Relaxed structures from a DFT study of the etch step (*Si)Ge(OH)3 + H2O(g) + H2O(g) → *SiH + Ge(OH)4(g) + H2O(g) (H2O breaking the last Ge-Si back bond, with a second H2O as the proton's relay; once the site has reacted with 2 H2O) on Si0.5Ge0.5(100)-(2×1), with one H on each dimer atom

They can include metastable forms, forms that only their symmetry keeps from distorting, and reference structures, such as a clean host or a free molecule. Many lattices were held, and may come from another functional. Learned potentials proposed many of the starting structures, and made any amorphous part.

A slab (28 Ge, 28 H, 3 O and 28 Si atoms), relaxed in r2SCAN+rVV10 with the first 32 atoms held:
87
Lattice="11.0667 0 0 0 11.0667 0 0 0 30" pbc="T T F"
H 3.598 0.842 6.015
H 9.121 0.841 6.005
H 4.704 1.916 6.021
H 10.257 1.954 6.036
H 0.807 3.582 6.037
H 6.372 3.599 6.017
H 1.93 4.685 6.029
H 7.483 4.721 6.046
H 9.133 6.326 6.044
H 3.584 6.371 6
H 4.724 7.489 6.036
H 10.237 7.505 6.044
H 0.831 9.102 6.049
H 6.342 9.119 6.042
H 1.928 10.234 6.017
H 7.467 10.225 6.018
Ge 2.767 0 6.959
Ge 8.3 0 6.959
Si 0 2.767 6.959
Ge 5.533 2.767 6.959
Ge 2.767 5.533 6.959
Si 8.3 5.533 6.959
Si 0 8.3 6.959
Si 5.533 8.3 6.959
Si 1.383 1.383 8.343
Ge 6.917 1.383 8.343
Si 4.15 4.15 8.343
Ge 9.683 4.15 8.343
Si 1.383 6.917 8.343
Si 6.917 6.917 8.343
Ge 4.15 9.683 8.343
Ge 9.683 9.683 8.343
Si 2.733 2.779 9.695
Si 0.053 5.521 9.703
Ge 5.531 5.543 9.724
Ge 2.757 8.279 9.749
Si 8.263 8.296 9.668
Si 5.527 11.052 9.724
Ge 0.005 0.051 9.766
Ge 8.333 2.744 9.79
Ge 9.652 6.904 10.989
Ge 4.077 1.319 11.075
Si 1.388 4.141 11.117
Si 6.928 4.167 11.058
Si 1.387 9.689 11.07
Ge 6.918 9.669 11.121
Si 9.729 1.412 11.232
Ge 4.174 6.936 11.238
Ge 5.514 2.791 12.361
Si 8.276 5.541 12.365
Ge 11.018 8.351 12.367
Si 2.702 10.959 12.501
Si 0.067 2.791 12.56
Ge 2.737 5.501 12.619
Si 5.609 8.31 12.624
Ge 8.322 11.058 12.591
Ge 9.669 4.259 13.846
Si 1.418 1.316 13.87
Ge 6.877 1.491 13.889
Si 7.01 6.839 13.868
Ge 1.233 6.963 13.872
Si 9.731 9.637 13.905
Si 4.235 9.767 13.897
Ge 4.229 4.096 13.966
H 1.948 8.097 14.636
Si 5.07 0.547 15.092
Ge 7.829 3.335 15.146
Si 6.102 5.061 15.113
Ge 8.8 7.796 15.148
Si 11.032 0.029 15.2
Ge 3.263 2.196 15.161
Si 10.527 6.067 15.158
H 10.091 0.961 15.891
Ge 3.881 8.515 15.91
O 3.411 6.792 16.043
H 0.742 10.359 16.229
H 5.437 0.16 16.488
H 5.81 5.415 16.535
H 10.893 5.655 16.542
H 4.113 6.346 16.539
H 2.878 2.519 16.621
H 8.215 2.962 16.595
H 8.384 8.165 16.586
O 5.525 8.324 16.624
H 5.914 9.175 16.857
O 2.882 9.454 17.049
H 2.664 8.924 17.825

A slab (28 Ge, 32 H, 5 O and 28 Si atoms), relaxed in r2SCAN+rVV10 with the first 32 atoms held:
93
Lattice="11.0667 0 0 0 11.0667 0 0 0 30" pbc="T T F"
H 3.598 0.842 6.015
H 9.121 0.841 6.005
H 4.704 1.916 6.021
H 10.257 1.954 6.036
H 0.807 3.582 6.037
H 6.372 3.599 6.017
H 1.93 4.685 6.029
H 7.483 4.721 6.046
H 9.133 6.326 6.044
H 3.584 6.371 6
H 4.724 7.489 6.036
H 10.237 7.505 6.044
H 0.831 9.102 6.049
H 6.342 9.119 6.042
H 1.928 10.234 6.017
H 7.467 10.225 6.018
Ge 2.767 0 6.959
Ge 8.3 0 6.959
Si 0 2.767 6.959
Ge 5.533 2.767 6.959
Ge 2.767 5.533 6.959
Si 8.3 5.533 6.959
Si 0 8.3 6.959
Si 5.533 8.3 6.959
Si 1.383 1.383 8.343
Ge 6.917 1.383 8.343
Si 4.15 4.15 8.343
Ge 9.683 4.15 8.343
Si 1.383 6.917 8.343
Si 6.917 6.917 8.343
Ge 4.15 9.683 8.343
Ge 9.683 9.683 8.343
Si 2.736 2.779 9.693
Si 0.051 5.528 9.701
Ge 5.527 5.547 9.722
Si 8.264 8.296 9.673
Si 5.532 11.049 9.726
Ge 0.004 0.047 9.767
Ge 8.33 2.739 9.788
Ge 2.754 8.281 9.75
Si 6.923 4.163 11.05
Ge 9.656 6.909 11
Ge 4.081 1.316 11.074
Si 1.391 4.152 11.103
Si 1.378 9.683 11.077
Ge 6.921 9.668 11.133
Si 9.716 1.397 11.231
Ge 4.174 6.942 11.238
Ge 5.518 2.787 12.362
Si 8.273 5.534 12.354
Ge 11.015 8.355 12.398
Si 0.059 2.796 12.519
Si 2.698 10.958 12.496
Ge 2.739 5.508 12.611
Si 5.607 8.313 12.632
Ge 8.326 11.041 12.624
Si 1.406 1.343 13.823
Ge 9.676 4.247 13.819
Ge 6.867 1.48 13.903
Si 7.019 6.833 13.858
Ge 1.244 6.958 13.884
Si 4.234 9.78 13.908
Ge 4.236 4.111 13.952
Si 9.733 9.627 13.965
H 1.963 8.079 14.666
Si 5.025 0.583 15.095
Ge 3.228 2.23 15.128
Ge 7.838 3.333 15.13
Si 6.113 5.058 15.106
Si 10.539 6.034 15.146
Si 11.038 0.088 15.184
Ge 8.815 7.747 15.166
H 10.096 1.039 15.852
Ge 3.92 8.526 15.929
O 3.539 6.777 15.954
H 0.806 10.534 16.235
H 5.313 0.222 16.512
H 5.842 5.398 16.536
H 10.89 5.568 16.518
H 4.198 6.355 16.524
H 2.827 2.545 16.586
H 8.229 2.96 16.584
H 8.354 7.981 16.612
O 5.475 8.445 16.803
H 6.044 9.232 16.784
H 7.854 0.34 16.995
O 7.711 10.453 16.979
O 2.763 9.289 17.092
H 8.558 10.061 17.227
H 0.995 8.696 17.289
O 0.058 8.43 17.373
H 0.085 7.587 17.836
H 3.208 9.384 17.944

A slab (28 Ge, 32 H, 5 O and 28 Si atoms), relaxed in r2SCAN+rVV10 with the first 32 atoms held:
93
Lattice="11.0667 0 0 0 11.0667 0 0 0 30" pbc="T T F"
H 3.598 0.842 6.015
H 9.121 0.841 6.005
H 4.704 1.916 6.021
H 10.257 1.954 6.036
H 0.807 3.582 6.037
H 6.372 3.599 6.017
H 1.93 4.685 6.029
H 7.483 4.721 6.046
H 9.133 6.326 6.044
H 3.584 6.371 6
H 4.724 7.489 6.036
H 10.237 7.505 6.044
H 0.831 9.102 6.049
H 6.342 9.119 6.042
H 1.928 10.234 6.017
H 7.467 10.225 6.018
Ge 2.767 0 6.959
Ge 8.3 0 6.959
Si 0 2.767 6.959
Ge 5.533 2.767 6.959
Ge 2.767 5.533 6.959
Si 8.3 5.533 6.959
Si 0 8.3 6.959
Si 5.533 8.3 6.959
Si 1.383 1.383 8.343
Ge 6.917 1.383 8.343
Si 4.15 4.15 8.343
Ge 9.683 4.15 8.343
Si 1.383 6.917 8.343
Si 6.917 6.917 8.343
Ge 4.15 9.683 8.343
Ge 9.683 9.683 8.343
Si 2.727 2.794 9.669
Si 0.049 5.526 9.707
Ge 5.523 5.547 9.722
Ge 2.754 8.281 9.748
Si 8.277 8.291 9.693
Si 5.536 11.052 9.721
Ge 11.064 0.042 9.767
Ge 8.328 2.743 9.788
Ge 4.092 1.37 11.021
Ge 9.698 6.922 11.042
Si 1.367 4.119 11.099
Si 6.932 4.178 11.052
Si 1.406 9.709 11.072
Ge 6.904 9.654 11.141
Si 9.704 1.39 11.23
Ge 4.164 6.936 11.237
Ge 5.531 2.788 12.356
Si 8.269 5.549 12.366
Ge 0.042 8.359 12.448
Si 2.748 11.027 12.423
Si 0.034 2.771 12.544
Ge 2.727 5.463 12.579
Si 5.568 8.32 12.648
Ge 8.31 11.038 12.62
Si 1.424 1.324 13.82
Ge 9.605 4.195 13.831
Ge 6.806 1.432 13.917
Ge 4.22 4.088 13.939
Si 6.988 6.838 13.867
Ge 1.263 6.857 13.934
Si 9.739 9.618 13.937
Si 4.163 9.8 13.868
H 3.273 9.002 14.74
H 2.124 7.641 14.945
Si 4.964 0.528 15.129
Ge 3.22 2.224 15.148
Ge 7.759 3.299 15.147
Si 6.063 5.07 15.115
Si 10.502 5.962 15.134
Ge 8.826 7.729 15.131
Si 0.077 11.019 15.181
H 10.319 0.808 16.093
H 0.954 10.192 16.058
O 5.693 8.536 16.31
H 6.474 9.1 16.445
H 5.327 0.241 16.543
H 5.745 5.438 16.526
H 10.845 5.573 16.532
H 2.802 2.582 16.59
H 8.174 2.94 16.599
H 8.455 8.038 16.599
H 7.536 0.364 17.049
H 2.484 9.18 17.286
H 8.632 10.397 17.335
O 7.675 10.513 17.317
O 3.262 9.718 17.476
Ge 4.652 8.671 17.742
H 4.553 6.386 17.957
O 3.921 7.107 18.055
H 6.387 9.757 18.736
O 5.604 9.293 19.072

A slab (28 Ge, 32 H, 5 O and 28 Si atoms), relaxed in r2SCAN+rVV10 with the first 32 atoms held:
93
Lattice="11.0667 0 0 0 11.0667 0 0 0 30" pbc="T T F"
H 3.598 0.842 6.015
H 9.121 0.841 6.005
H 4.704 1.916 6.021
H 10.257 1.954 6.036
H 0.807 3.582 6.037
H 6.372 3.599 6.017
H 1.93 4.685 6.029
H 7.483 4.721 6.046
H 9.133 6.326 6.044
H 3.584 6.371 6
H 4.724 7.489 6.036
H 10.237 7.505 6.044
H 0.831 9.102 6.049
H 6.342 9.119 6.042
H 1.928 10.234 6.017
H 7.467 10.225 6.018
Ge 2.767 0 6.959
Ge 8.3 0 6.959
Si 0 2.767 6.959
Ge 5.533 2.767 6.959
Ge 2.767 5.533 6.959
Si 8.3 5.533 6.959
Si 0 8.3 6.959
Si 5.533 8.3 6.959
Si 1.383 1.383 8.343
Ge 6.917 1.383 8.343
Si 4.15 4.15 8.343
Ge 9.683 4.15 8.343
Si 1.383 6.917 8.343
Si 6.917 6.917 8.343
Ge 4.15 9.683 8.343
Ge 9.683 9.683 8.343
Si 2.729 2.791 9.671
Si 0.05 5.524 9.707
Ge 5.526 5.544 9.724
Ge 2.755 8.279 9.748
Si 8.27 8.294 9.688
Si 5.537 11.05 9.722
Ge 11.065 0.046 9.766
Ge 8.329 2.745 9.791
Ge 4.096 1.367 11.025
Ge 9.682 6.917 11.026
Si 1.371 4.118 11.103
Si 6.932 4.178 11.059
Si 1.407 9.71 11.067
Ge 6.904 9.655 11.145
Si 9.714 1.399 11.233
Ge 4.164 6.93 11.239
Ge 5.527 2.792 12.363
Si 8.27 5.552 12.374
Ge 0.008 8.372 12.415
Si 2.749 11.024 12.424
Si 0.045 2.777 12.559
Ge 2.735 5.453 12.59
Si 5.57 8.307 12.649
Ge 8.317 11.047 12.614
Si 1.438 1.318 13.832
Ge 9.612 4.209 13.845
Ge 6.829 1.446 13.91
Si 6.985 6.833 13.878
Ge 1.217 6.86 13.881
Si 9.742 9.631 13.934
Si 4.173 9.796 13.861
Ge 4.229 4.083 13.968
H 2.058 7.751 14.83
H 3.294 9.024 14.775
Si 5.015 0.502 15.121
Si 6.074 5.066 15.142
Si 10.48 5.999 15.149
Ge 8.797 7.774 15.145
Ge 3.251 2.192 15.163
Ge 7.772 3.301 15.156
Si 0.1 11.004 15.191
H 1 10.162 16.034
H 10.358 0.788 16.114
H 2.716 6.957 16.18
H 5.408 0.136 16.511
H 10.864 5.61 16.536
O 5.528 8.272 16.46
H 2.828 2.527 16.61
H 8.19 2.932 16.599
H 5.765 5.415 16.553
H 8.409 8.145 16.596
H 6.114 8.915 16.887
O 3.19 6.645 16.968
Ge 4.246 7.879 17.603
O 3.418 9.444 17.861
H 2.619 9.337 18.39
H 5.08 10.277 18.702
O 5.968 9.942 18.907
O 4.814 7.22 19.123
H 6.515 10.715 19.078
H 5.426 7.857 19.518

A slab (28 Ge, 32 H, 5 O and 28 Si atoms), relaxed in r2SCAN+rVV10 with the first 32 atoms held:
93
Lattice="11.0667 0 0 0 11.0667 0 0 0 30" pbc="T T F"
H 3.598 0.842 6.015
H 9.121 0.841 6.005
H 4.704 1.916 6.021
H 10.257 1.954 6.036
H 0.807 3.582 6.037
H 6.372 3.599 6.017
H 1.93 4.685 6.029
H 7.483 4.721 6.046
H 9.133 6.326 6.044
H 3.584 6.371 6
H 4.724 7.489 6.036
H 10.237 7.505 6.044
H 0.831 9.102 6.049
H 6.342 9.119 6.042
H 1.928 10.234 6.017
H 7.467 10.225 6.018
Ge 2.767 0 6.959
Ge 8.3 0 6.959
Si 0 2.767 6.959
Ge 5.533 2.767 6.959
Ge 2.767 5.533 6.959
Si 8.3 5.533 6.959
Si 0 8.3 6.959
Si 5.533 8.3 6.959
Si 1.383 1.383 8.343
Ge 6.917 1.383 8.343
Si 4.15 4.15 8.343
Ge 9.683 4.15 8.343
Si 1.383 6.917 8.343
Si 6.917 6.917 8.343
Ge 4.15 9.683 8.343
Ge 9.683 9.683 8.343
Si 2.73 2.793 9.671
Si 0.051 5.527 9.706
Ge 5.523 5.544 9.724
Ge 2.753 8.279 9.749
Si 8.273 8.294 9.69
Si 5.538 11.051 9.722
Ge 11.065 0.042 9.767
Ge 8.329 2.742 9.789
Ge 4.098 1.369 11.024
Ge 9.691 6.924 11.029
Si 1.373 4.125 11.1
Si 6.929 4.173 11.055
Si 1.4 9.702 11.072
Ge 6.906 9.656 11.145
Si 9.711 1.394 11.232
Ge 4.157 6.927 11.24
Ge 5.532 2.786 12.37
Si 8.273 5.548 12.355
Ge 0.028 8.352 12.442
Si 2.742 11.028 12.416
Si 0.042 2.782 12.542
Ge 2.723 5.463 12.6
Si 5.567 8.309 12.642
Ge 8.322 11.038 12.623
Si 1.432 1.331 13.816
Ge 9.617 4.215 13.824
Si 4.168 9.804 13.847
Ge 6.84 1.445 13.925
Si 6.991 6.83 13.856
Ge 1.255 6.874 13.94
Si 9.756 9.629 13.946
Ge 4.229 4.092 13.959
H 3.292 9.031 14.766
H 2.106 7.724 14.891
Si 5.005 0.51 15.117
Ge 3.243 2.206 15.148
Si 6.082 5.065 15.125
Ge 8.814 7.752 15.134
Ge 7.788 3.31 15.151
Si 10.497 5.977 15.152
Si 0.1 11.032 15.188
H 1.023 10.225 16.035
H 10.354 0.82 16.105
O 5.458 8.27 16.412
H 5.334 0.117 16.522
H 5.788 5.427 16.54
H 10.811 5.522 16.534
H 2.819 2.537 16.598
H 8.215 2.963 16.596
H 8.378 8.102 16.588
H 6.346 8.039 16.719
O 3.249 6.501 17.054
H 2.306 6.731 17.185
H 3.518 10.007 17.243
O 0.825 7.844 17.521
Ge 4.222 7.84 17.591
H 1.403 8.616 17.664
O 3.195 9.283 17.797
H 0.309 7.746 18.328
O 4.959 7.421 19.135
H 5.168 8.212 19.643

A slab (28 Ge, 32 H, 5 O and 28 Si atoms), relaxed in r2SCAN+rVV10 with the first 32 atoms held:
93
Lattice="11.0667 0 0 0 11.0667 0 0 0 30" pbc="T T F"
H 3.598 0.842 6.015
H 9.121 0.841 6.005
H 4.704 1.916 6.021
H 10.257 1.954 6.036
H 0.807 3.582 6.037
H 6.372 3.599 6.017
H 1.93 4.685 6.029
H 7.483 4.721 6.046
H 9.133 6.326 6.044
H 3.584 6.371 6
H 4.724 7.489 6.036
H 10.237 7.505 6.044
H 0.831 9.102 6.049
H 6.342 9.119 6.042
H 1.928 10.234 6.017
H 7.467 10.225 6.018
Ge 2.767 0 6.959
Ge 8.3 0 6.959
Si 0 2.767 6.959
Ge 5.533 2.767 6.959
Ge 2.767 5.533 6.959
Si 8.3 5.533 6.959
Si 0 8.3 6.959
Si 5.533 8.3 6.959
Si 1.383 1.383 8.343
Ge 6.917 1.383 8.343
Si 4.15 4.15 8.343
Ge 9.683 4.15 8.343
Si 1.383 6.917 8.343
Si 6.917 6.917 8.343
Ge 4.15 9.683 8.343
Ge 9.683 9.683 8.343
Si 2.734 2.778 9.696
Si 0.053 5.521 9.703
Ge 5.53 5.544 9.724
Ge 2.757 8.28 9.749
Si 8.264 8.295 9.668
Si 5.529 11.05 9.724
Ge 0.004 0.052 9.765
Ge 8.332 2.745 9.79
Ge 9.65 6.902 10.989
Ge 4.077 1.315 11.076
Si 1.389 4.142 11.116
Si 6.927 4.168 11.059
Si 1.383 9.689 11.068
Ge 6.921 9.667 11.123
Si 9.727 1.412 11.231
Ge 4.176 6.938 11.237
Ge 5.516 2.788 12.359
Si 8.276 5.541 12.368
Ge 11.014 8.352 12.365
Si 2.701 10.952 12.502
Si 0.066 2.792 12.556
Ge 2.737 5.505 12.616
Si 5.613 8.309 12.626
Ge 8.323 11.057 12.594
Ge 9.671 4.258 13.846
Si 1.416 1.316 13.862
Ge 6.876 1.488 13.89
Si 7.015 6.84 13.874
Ge 1.232 6.968 13.869
Si 9.728 9.632 13.91
Si 4.237 9.761 13.902
Ge 4.234 4.103 13.959
H 1.942 8.107 14.633
Si 5.071 0.54 15.091
Ge 3.269 2.195 15.142
Ge 7.832 3.33 15.147
Si 6.108 5.058 15.116
Si 11.038 0.026 15.195
Si 10.527 6.07 15.155
Ge 8.798 7.798 15.162
H 10.111 0.948 15.917
Ge 3.946 8.476 15.911
O 3.405 6.767 15.995
H 0.768 10.356 16.211
H 5.418 0.163 16.487
H 5.806 5.408 16.537
H 10.902 5.656 16.538
H 4.076 6.301 16.515
H 2.879 2.517 16.609
H 8.217 2.956 16.596
H 8.391 8.166 16.6
O 5.58 8.327 16.578
O 2.915 9.313 17.144
H 5.799 8.974 17.294
H 2.28 8.682 17.503
H 3.372 10.615 18.234
H 3.695 1.045 18.436
O 6.192 10.028 18.609
H 5.377 10.552 18.796
O 3.788 0.184 18.855
H 6.379 9.546 19.42

A slab (28 Ge, 32 H, 5 O and 28 Si atoms), relaxed in r2SCAN+rVV10 with the first 32 atoms held:
93
Lattice="11.0667 0 0 0 11.0667 0 0 0 30" pbc="T T F"
H 3.598 0.842 6.015
H 9.121 0.841 6.005
H 4.704 1.916 6.021
H 10.257 1.954 6.036
H 0.807 3.582 6.037
H 6.372 3.599 6.017
H 1.93 4.685 6.029
H 7.483 4.721 6.046
H 9.133 6.326 6.044
H 3.584 6.371 6
H 4.724 7.489 6.036
H 10.237 7.505 6.044
H 0.831 9.102 6.049
H 6.342 9.119 6.042
H 1.928 10.234 6.017
H 7.467 10.225 6.018
Ge 2.767 0 6.959
Ge 8.3 0 6.959
Si 0 2.767 6.959
Ge 5.533 2.767 6.959
Ge 2.767 5.533 6.959
Si 8.3 5.533 6.959
Si 0 8.3 6.959
Si 5.533 8.3 6.959
Si 1.383 1.383 8.343
Ge 6.917 1.383 8.343
Si 4.15 4.15 8.343
Ge 9.683 4.15 8.343
Si 1.383 6.917 8.343
Si 6.917 6.917 8.343
Ge 4.15 9.683 8.343
Ge 9.683 9.683 8.343
Si 2.734 2.779 9.696
Si 0.053 5.52 9.704
Ge 5.531 5.544 9.724
Ge 2.757 8.28 9.749
Si 8.264 8.295 9.668
Si 5.529 11.05 9.725
Ge 0.003 0.052 9.764
Ge 8.331 2.745 9.79
Ge 9.648 6.9 10.989
Ge 4.078 1.317 11.075
Si 1.389 4.143 11.118
Si 6.927 4.168 11.06
Si 1.383 9.689 11.067
Ge 6.921 9.668 11.122
Si 9.727 1.413 11.231
Ge 4.177 6.938 11.237
Ge 5.515 2.79 12.361
Si 8.273 5.542 12.37
Ge 11.013 8.349 12.363
Si 2.699 10.955 12.499
Si 0.065 2.792 12.559
Ge 2.739 5.506 12.618
Si 5.613 8.31 12.626
Ge 8.324 11.06 12.594
Ge 9.671 4.261 13.848
Si 1.422 1.322 13.864
Ge 6.874 1.487 13.891
Si 7.012 6.841 13.878
Ge 1.236 6.971 13.869
Si 9.729 9.632 13.906
Si 4.237 9.768 13.895
Ge 4.23 4.099 13.963
H 1.945 8.113 14.629
Si 5.063 0.546 15.092
Ge 7.829 3.333 15.146
Si 6.101 5.06 15.119
Si 11.062 0.005 15.19
Ge 3.264 2.2 15.158
Si 10.531 6.073 15.155
Ge 8.799 7.798 15.159
Ge 3.974 8.496 15.915
H 10.154 0.902 15.967
O 3.385 6.804 16.031
H 0.812 10.307 16.171
H 5.415 0.15 16.482
H 5.801 5.403 16.541
H 10.902 5.66 16.539
O 5.631 8.313 16.507
H 2.872 2.521 16.617
H 8.215 2.956 16.595
H 4.047 6.326 16.553
H 8.403 8.166 16.602
H 5.898 8.913 17.248
O 3.027 9.37 17.192
H 2.317 8.793 17.499
H 7.097 10.51 18.271
H 3.601 10.606 18.315
O 6.431 9.886 18.574
H 5.647 10.438 18.801
O 4.095 0.162 18.892
H 3.635 0.157 19.736

A slab (28 Ge, 32 H, 5 O and 28 Si atoms), relaxed in r2SCAN+rVV10 with the first 32 atoms held:
93
Lattice="11.0667 0 0 0 11.0667 0 0 0 30" pbc="T T F"
H 3.598 0.842 6.015
H 9.121 0.841 6.005
H 4.704 1.916 6.021
H 10.257 1.954 6.036
H 0.807 3.582 6.037
H 6.372 3.599 6.017
H 1.93 4.685 6.029
H 7.483 4.721 6.046
H 9.133 6.326 6.044
H 3.584 6.371 6
H 4.724 7.489 6.036
H 10.237 7.505 6.044
H 0.831 9.102 6.049
H 6.342 9.119 6.042
H 1.928 10.234 6.017
H 7.467 10.225 6.018
Ge 2.767 0 6.959
Ge 8.3 0 6.959
Si 0 2.767 6.959
Ge 5.533 2.767 6.959
Ge 2.767 5.533 6.959
Si 8.3 5.533 6.959
Si 0 8.3 6.959
Si 5.533 8.3 6.959
Si 1.383 1.383 8.343
Ge 6.917 1.383 8.343
Si 4.15 4.15 8.343
Ge 9.683 4.15 8.343
Si 1.383 6.917 8.343
Si 6.917 6.917 8.343
Ge 4.15 9.683 8.343
Ge 9.683 9.683 8.343
Si 2.733 2.78 9.694
Si 0.052 5.522 9.705
Ge 5.531 5.544 9.723
Ge 2.756 8.28 9.749
Si 8.263 8.295 9.669
Si 5.533 11.048 9.725
Ge 0.002 0.052 9.763
Ge 8.331 2.744 9.79
Ge 9.649 6.904 10.993
Ge 4.083 1.32 11.068
Si 1.388 4.144 11.117
Si 6.928 4.17 11.057
Si 1.378 9.686 11.066
Ge 6.924 9.667 11.129
Si 9.724 1.408 11.231
Ge 4.177 6.939 11.235
Ge 5.517 2.792 12.358
Si 8.273 5.541 12.37
Ge 11.007 8.357 12.374
Si 2.701 10.958 12.483
Si 0.061 2.789 12.552
Ge 2.736 5.512 12.614
Si 5.614 8.305 12.629
Ge 8.327 11.056 12.607
Si 1.425 1.32 13.847
Ge 9.673 4.258 13.844
Ge 6.871 1.485 13.891
Si 7.018 6.839 13.883
Ge 1.23 6.971 13.871
Si 9.721 9.628 13.934
Si 4.233 9.774 13.885
Ge 4.231 4.108 13.955
H 1.932 8.115 14.636
Si 5.054 0.555 15.081
Ge 3.259 2.208 15.137
Ge 7.826 3.334 15.138
Si 6.099 5.061 15.122
Si 0.01 0.009 15.188
Si 10.531 6.064 15.157
Ge 8.8 7.787 15.179
Ge 3.96 8.496 15.902
H 10.236 0.925 16.008
O 3.408 6.793 15.958
H 0.844 10.289 16.149
H 5.378 0.185 16.479
H 5.806 5.392 16.547
H 10.91 5.639 16.534
O 5.631 8.259 16.477
H 2.86 2.52 16.599
H 8.218 2.957 16.592
H 3.998 6.337 16.576
H 8.406 8.131 16.622
H 8.094 0.75 17.144
H 5.901 8.948 17.107
H 2.387 9.779 17.115
O 3.241 9.373 17.312
O 8.007 10.865 17.263
H 7.194 10.759 17.782
H 4.623 10.022 18.357
O 5.542 10.136 18.676
H 5.601 9.613 19.481

A slab (28 Ge, 32 H, 5 O and 28 Si atoms), relaxed in r2SCAN+rVV10 with the first 32 atoms held:
93
Lattice="11.0667 0 0 0 11.0667 0 0 0 30" pbc="T T F"
H 3.598 0.842 6.015
H 9.121 0.841 6.005
H 4.704 1.916 6.021
H 10.257 1.954 6.036
H 0.807 3.582 6.037
H 6.372 3.599 6.017
H 1.93 4.685 6.029
H 7.483 4.721 6.046
H 9.133 6.326 6.044
H 3.584 6.371 6
H 4.724 7.489 6.036
H 10.237 7.505 6.044
H 0.831 9.102 6.049
H 6.342 9.119 6.042
H 1.928 10.234 6.017
H 7.467 10.225 6.018
Ge 2.767 0 6.959
Ge 8.3 0 6.959
Si 0 2.767 6.959
Ge 5.533 2.767 6.959
Ge 2.767 5.533 6.959
Si 8.3 5.533 6.959
Si 0 8.3 6.959
Si 5.533 8.3 6.959
Si 1.383 1.383 8.343
Ge 6.917 1.383 8.343
Si 4.15 4.15 8.343
Ge 9.683 4.15 8.343
Si 1.383 6.917 8.343
Si 6.917 6.917 8.343
Ge 4.15 9.683 8.343
Ge 9.683 9.683 8.343
Si 2.735 2.776 9.696
Si 0.054 5.519 9.701
Ge 5.53 5.546 9.725
Ge 2.756 8.282 9.749
Si 8.257 8.298 9.668
Si 5.528 11.051 9.724
Ge 0.008 0.05 9.769
Ge 8.334 2.743 9.788
Ge 9.648 6.903 10.979
Ge 4.077 1.312 11.079
Si 1.39 4.142 11.114
Si 6.926 4.164 11.054
Si 1.39 9.69 11.077
Ge 6.915 9.67 11.127
Si 9.73 1.414 11.233
Ge 4.171 6.94 11.238
Ge 5.514 2.79 12.355
Si 8.287 5.529 12.358
Ge 11.008 8.35 12.357
Si 2.713 10.949 12.517
Si 0.073 2.791 12.558
Ge 2.737 5.502 12.614
Si 5.601 8.315 12.633
Ge 8.319 11.065 12.593
Si 7.012 6.826 13.846
Si 1.429 1.323 13.867
Ge 6.87 1.492 13.888
Ge 9.676 4.256 13.851
Ge 1.231 6.97 13.859
Si 9.738 9.65 13.9
Si 4.241 9.762 13.945
Ge 4.233 4.099 13.954
H 1.936 8.124 14.598
Si 5.069 0.561 15.114
Ge 7.827 3.337 15.141
Si 6.098 5.063 15.115
Ge 8.807 7.801 15.125
Si 0.003 0.013 15.201
Ge 3.265 2.212 15.162
Si 10.535 6.071 15.159
O 3.574 6.694 15.755
Ge 3.818 8.463 15.943
H 10.15 0.919 15.951
H 0.81 10.303 16.178
H 6.142 8.219 16.419
H 5.448 0.202 16.507
H 5.849 5.419 16.541
H 10.889 5.671 16.549
H 2.869 2.564 16.609
H 8.212 2.952 16.589
H 3.789 6.281 16.602
H 8.352 8.165 16.563
O 5.365 8.519 16.909
O 2.634 8.937 17.143
H 2.821 9.814 17.56
H 5.639 9.565 18.302
O 3.245 0.2 18.393
H 4.138 10.993 18.721
H 6.415 10.77 18.879
O 5.642 10.22 19.035
H 2.697 0.279 19.18
